With GGA-PBEsol, we obtain for NbTaV2S8 (space group No. 71) a D_calc of 4.787 g cm⁻³, a mean NN distance of 2.327 angstrom, a length of lattice vector a of 6.473 angstrom, a lattice constant b of 8.190 angstrom, a c of 8.275 angstrom and an average distance between Nb and its 6 nearest neighbours of 2.416 angstrom. Calculations on ordered GeTe0.25S0.75 (space group No. 221) with GGA-PBE yield a D_calc of 4.816 g cm⁻³, a mean NN distance of 2.809 angstrom, a length of lattice vector a of 5.618 angstrom, an average distance between S and its 6 nearest neighbours of 2.809 angstrom and an average distance between Te and its 6 nearest neighbours of 2.809 angstrom. With GGA-PBEsol, we obtain for Al3Ga2In3P3N5 (space group No. 8) a D_calc of 4.827 g cm⁻³, a mean NN distance of 2.060 angstrom, a length of lattice vector a of 23.18 angstrom, a lattice constant b of 3.534 angstrom, a c of 6.132 angstrom and a lattice angle β of the conventional cell of 94.72 degrees. Calculations on Mg2Cd2HgTeSe4 (space group C2) with r²SCAN yield a D_calc of 5.218 g cm⁻³, a mean NN distance of 2.622 angstrom, a length of lattice vector a of 13.71 angstrom, a lattice constant b of 6.163 angstrom, a c of 9.728 angstrom and a lattice angle β of the conventional cell of 134.7 degrees. With GGA-PBE, we obtain for Nb2TaN3 (space group No. 155) a D_calc of 10.34 g cm⁻³, a mean NN distance of 2.231 angstrom, a length of lattice vector a of 5.123 angstrom, a c of 8.664 angstrom, an average distance between Ta and its 6 nearest neighbours of 2.230 angstrom and an average distance between Nb and its 6 nearest neighbours of 2.239 angstrom. Calculations on Pd2Cu2Zr3Si2 (space group No. 38) with GGA-PBEsol yield a D_calc of 7.840 g cm⁻³, a mean NN distance of 2.521 angstrom, a length of lattice vector a of 3.849 angstrom, a lattice constant b of 11.34 angstrom, a c of 6.505 angstrom and an average distance between Cu and its 9 nearest neighbours of 2.647 angstrom. With GGA-PBE, we obtain for Mg4SiGe3N8 (space group No. 1) a D_calc of 3.998 g cm⁻³, a mean NN distance of 1.896 angstrom, a length of lattice vector a of 5.182 angstrom, a lattice constant b of 5.500 angstrom, a c of 6.634 angstrom and an average distance between Ge and its 4 nearest neighbours of 1.889 angstrom. Calculations on InFeCoZr2 (space group No. 65) with GGA-PBEsol yield a D_calc of 8.181 g cm⁻³, a mean NN distance of 2.554 angstrom, a length of lattice vector a of 9.935 angstrom, a lattice constant b of 10.14 angstrom, a c of 3.319 angstrom and an average distance between Fe and its 9 nearest neighbours of 2.696 angstrom.